formula	case	method	remark	energy of the separated products relative to the separated reactants [eV]
interface between SiO₂ and Si(001) in model 4	Si dangling bond (backed by three Si, a centre of the Pb family) near the interface, 1.3 Å into the Si from interface 1, total charge 0, reaction: Si• + H2 → Si-H + H	RPBE	one path at one site in one model; the same calculation in HSE06 missed its lab check	1.33